compound	symmetry	system	functional	vacuum work function [eV]
tetragonal FeNi2(100) surface	I4/mmm, tetragonal	slab thickness = 3.8 Å	PBE	4.3